Simulation summary

Q: What does WC give for the (110) surface of Ti<sub>4</sub>CN<sub>3</sub> (space group P4/mmm) (8.5 Å thick layer)?
A: The WF is 3.1 eV.